Nb₁₅Ti in Pm3̄m, cubic by r2SCAN meta-GGA -> PDOS(E_F) of titanium 3d orbitals per eV per atom of Ti 1.90, PDOS(E_F) of niobium 4d orbitals per eV per atom of Nb 1.18
Sn₂Au₂Pd₃ in C2/m, monoclinic by r2SCAN meta-GGA -> PDOS(E_F) of palladium 4d orbitals per eV per atom of Pd 0.25, PDOS(E_F) of gold 5d orbitals per eV per atom of Au 0.096, PDOS(E_F) of tin 5s orbitals per eV per atom of Sn 0.12, PDOS(E_F) of tin 5p orbitals per eV per atom of Sn 0.41
Tl₂Pd₃Se₂ in R3̄m, rhombohedral by r2SCAN meta-GGA -> PDOS(E_F) of palladium 4d orbitals per eV per atom of Pd 0.48, PDOS(E_F) of thallium 6s orbitals per eV per atom of Tl 0.25, PDOS(E_F) of thallium 6p orbitals per eV per atom of Tl 0.16, PDOS(E_F) of selenium 4p orbitals per eV per atom of Se 0.55
Ta3MnB7 in Cmcm by r2SCAN meta-GGA -> PDOS(E_F) of tantalum 5d orbitals per eV per atom of Ta 0.41, PDOS(E_F) of manganese 3d orbitals per eV per atom of Mn 1.19, PDOS(E_F) of boron 2p orbitals per eV per atom of B 0.075
Ir₃CaBa₄O₁₂ in C2/m, monoclinic by r2SCAN meta-GGA -> PDOS(E_F) of barium 5d orbitals per eV per atom of Ba 0.087, PDOS(E_F) of calcium 3d orbitals per eV per atom of Ca 0.11, PDOS(E_F) of iridium 5d orbitals per eV per atom of Ir 1.27, PDOS(E_F) of oxygen 2p orbitals per eV per atom of O 0.25
Al₆Pt₅La₃ in Pmmn, orthorhombic by r2SCAN meta-GGA -> PDOS(E_F) of lanthanum 5d orbitals per eV per atom of La 0.68, PDOS(E_F) of lanthanum 4f orbitals per eV per atom of La 0.094, PDOS(E_F) of platinum 5d orbitals per eV per atom of Pt 0.22, PDOS(E_F) of aluminum 3p orbitals per eV per atom of Al 0.48
Yb₂GeSe₄ in P2₁/m, monoclinic by r2SCAN+rVV10 -> PDOS(E_F) of ytterbium 5d orbitals per eV per atom of Yb 0.012, PDOS(E_F) of ytterbium 4f orbitals per eV per atom of Yb 2.59, PDOS(E_F) of germanium 4s orbitals per eV per atom of Ge 0.019, PDOS(E_F) of germanium 4p orbitals per eV per atom of Ge 0.005, PDOS(E_F) of selenium 4p orbitals per eV per atom of Se 0.020
Co2Ir in Cm by r2SCAN meta-GGA -> PDOS(E_F) of cobalt 3d orbitals per eV per atom of Co 0.78, PDOS(E_F) of iridium 5d orbitals per eV per atom of Ir 0.60
BiGaBa₂As in P2₁/m, monoclinic by r2SCAN+rVV10 -> PDOS(E_F) of arsenic 4p orbitals per eV per atom of As 0.19
MgTa4Se8 in P63/mmc by r2SCAN meta-GGA -> PDOS(E_F) of tantalum 5d orbitals per eV per atom of Ta 0.52, PDOS(E_F) of selenium 4p orbitals per eV per atom of Se 0.079
Cs3Pb4Cl12 in Im-3 by r2SCAN+rVV10 -> PDOS(E_F) of lead 6s orbitals per eV per atom of Pb 0.24, PDOS(E_F) of lead 6p orbitals per eV per atom of Pb 0.041, PDOS(E_F) of chlorine 3p orbitals per eV per atom of Cl 0.18
Y2ZrNiCu2Al3 in Amm2 by r2SCAN meta-GGA -> PDOS(E_F) of yttrium 4d orbitals per eV per atom of Y 0.98, PDOS(E_F) of zirconium 4d orbitals per eV per atom of Zr 1.49, PDOS(E_F) of nickel 3d orbitals per eV per atom of Ni 0.37, PDOS(E_F) of copper 3d orbitals per eV per atom of Cu 0.15, PDOS(E_F) of aluminum 3p orbitals per eV per atom of Al 0.49
AlZnPtIr in P4mm, tetragonal by r2SCAN meta-GGA -> PDOS(E_F) of iridium 5d orbitals per eV per atom of Ir 0.15, PDOS(E_F) of platinum 5d orbitals per eV per atom of Pt 0.21, PDOS(E_F) of zinc 3d orbitals per eV per atom of Zn 0.008, PDOS(E_F) of aluminum 3p orbitals per eV per atom of Al 0.13
Fe₆CrV in Pm3̄, cubic by r2SCAN meta-GGA -> PDOS(E_F) of vanadium 3d orbitals per eV per atom of V 0.86, PDOS(E_F) of chromium 3d orbitals per eV per atom of Cr 0.94, PDOS(E_F) of iron 3d orbitals per eV per atom of Fe 0.30
Pd3AuSn2 in Pmc21 by r2SCAN meta-GGA -> PDOS(E_F) of palladium 4d orbitals per eV per atom of Pd 0.21, PDOS(E_F) of gold 5d orbitals per eV per atom of Au 0.081, PDOS(E_F) of tin 5s orbitals per eV per atom of Sn 0.096, PDOS(E_F) of tin 5p orbitals per eV per atom of Sn 0.34
B2 ZnMn in Pm3̄m, cubic by r2SCAN meta-GGA -> PDOS(E_F) of manganese 3d orbitals per eV per atom of Mn 0.52, PDOS(E_F) of zinc 3d orbitals per eV per atom of Zn 0.007
Fe₆VSi in P4/mmm, tetragonal by r2SCAN meta-GGA -> PDOS(E_F) of vanadium 3d orbitals per eV per atom of V 0.35, PDOS(E_F) of iron 3d orbitals per eV per atom of Fe 0.75, PDOS(E_F) of silicon 3p orbitals per eV per atom of Si 0.19
MnEuTlS₃ in P2₁/m, monoclinic by r2SCAN meta-GGA -> PDOS(E_F) of thallium 6s orbitals per eV per atom of Tl 0.009, PDOS(E_F) of thallium 6p orbitals per eV per atom of Tl 0.026, PDOS(E_F) of europium 5d orbitals per eV per atom of Eu 0.042, PDOS(E_F) of europium 4f orbitals per eV per atom of Eu 2.51, PDOS(E_F) of manganese 3d orbitals per eV per atom of Mn 0.16, PDOS(E_F) of sulfur 3p orbitals per eV per atom of S 0.14
AlNi₄Fe₃ in I4/mmm, tetragonal by r2SCAN meta-GGA -> PDOS(E_F) of iron 3d orbitals per eV per atom of Fe 0.55, PDOS(E_F) of nickel 3d orbitals per eV per atom of Ni 0.31, PDOS(E_F) of aluminum 3p orbitals per eV per atom of Al 0.23
GaPtV in P2₁/m, monoclinic by r2SCAN meta-GGA -> PDOS(E_F) of vanadium 3d orbitals per eV per atom of V 0.72, PDOS(E_F) of platinum 5d orbitals per eV per atom of Pt 0.25, PDOS(E_F) of gallium 4s orbitals per eV per atom of Ga 0.026, PDOS(E_F) of gallium 4p orbitals per eV per atom of Ga 0.24
Mn2TaGa in Fm-3m by r2SCAN meta-GGA -> PDOS(E_F) of manganese 3d orbitals per eV per atom of Mn 0.81, PDOS(E_F) of tantalum 5d orbitals per eV per atom of Ta 0.53, PDOS(E_F) of gallium 4s orbitals per eV per atom of Ga 0.021, PDOS(E_F) of gallium 4p orbitals per eV per atom of Ga 0.25
Ga₂Rh₅Ca₂Si in P4/mbm, tetragonal by r2SCAN meta-GGA -> PDOS(E_F) of calcium 3d orbitals per eV per atom of Ca 0.11, PDOS(E_F) of rhodium 4d orbitals per eV per atom of Rh 0.31, PDOS(E_F) of gallium 4s orbitals per eV per atom of Ga 0.009, PDOS(E_F) of gallium 4p orbitals per eV per atom of Ga 0.14, PDOS(E_F) of silicon 3p orbitals per eV per atom of Si 0.17
Ag4Au5In in P4/mmm by r2SCAN meta-GGA -> PDOS(E_F) of silver 4d orbitals per eV per atom of Ag 0.052, PDOS(E_F) of gold 5d orbitals per eV per atom of Au 0.089, PDOS(E_F) of indium 5s orbitals per eV per atom of In 0.31, PDOS(E_F) of indium 5p orbitals per eV per atom of In 0.33
Ba3MgGa in Cmcm by r2SCAN+rVV10 -> PDOS(E_F) of barium 5d orbitals per eV per atom of Ba 0.61, PDOS(E_F) of gallium 4s orbitals per eV per atom of Ga 0.021, PDOS(E_F) of gallium 4p orbitals per eV per atom of Ga 0.70
PtSr in P6₃/mmc, hexagonal by r2SCAN meta-GGA -> PDOS(E_F) of strontium 4d orbitals per eV per atom of Sr 0.27, PDOS(E_F) of platinum 5d orbitals per eV per atom of Pt 0.11
Ag₂Ca₅N₂ in C2/m, monoclinic by r2SCAN+rVV10 -> PDOS(E_F) of calcium 3d orbitals per eV per atom of Ca 0.17, PDOS(E_F) of silver 4d orbitals per eV per atom of Ag 0.014, PDOS(E_F) of nitrogen 2p orbitals per eV per atom of N 0.16
Co₂Ti₂Zr in Cmc2₁, orthorhombic by r2SCAN meta-GGA -> PDOS(E_F) of zirconium 4d orbitals per eV per atom of Zr 0.96, PDOS(E_F) of titanium 3d orbitals per eV per atom of Ti 0.73, PDOS(E_F) of cobalt 3d orbitals per eV per atom of Co 0.54
Sc6CoAg2 in Amm2 by r2SCAN meta-GGA -> PDOS(E_F) of scandium 3d orbitals per eV per atom of Sc 1.02, PDOS(E_F) of cobalt 3d orbitals per eV per atom of Co 0.47, PDOS(E_F) of silver 4d orbitals per eV per atom of Ag 0.048
La3HfP4 in Cmmm by r2SCAN meta-GGA -> PDOS(E_F) of lanthanum 5d orbitals per eV per atom of La 0.30, PDOS(E_F) of lanthanum 4f orbitals per eV per atom of La 0.056, PDOS(E_F) of hafnium 5d orbitals per eV per atom of Hf 0.42, PDOS(E_F) of phosphorus 3p orbitals per eV per atom of P 0.082
Zn₅FeTi₆ in Immm, orthorhombic by r2SCAN meta-GGA -> PDOS(E_F) of titanium 3d orbitals per eV per atom of Ti 0.88, PDOS(E_F) of iron 3d orbitals per eV per atom of Fe 0.50, PDOS(E_F) of zinc 3d orbitals per eV per atom of Zn 0.011
Y₃Te₂S₂ in C2/m, monoclinic by r2SCAN+rVV10 -> PDOS(E_F) of yttrium 4d orbitals per eV per atom of Y 0.50, PDOS(E_F) of tellurium 5s orbitals per eV per atom of Te 0.001, PDOS(E_F) of tellurium 5p orbitals per eV per atom of Te 0.058, PDOS(E_F) of sulfur 3p orbitals per eV per atom of S 0.040
Rh₆Ni₂Cr₃ in P1̄, triclinic by r2SCAN meta-GGA -> PDOS(E_F) of chromium 3d orbitals per eV per atom of Cr 0.83, PDOS(E_F) of nickel 3d orbitals per eV per atom of Ni 1.04, PDOS(E_F) of rhodium 4d orbitals per eV per atom of Rh 0.94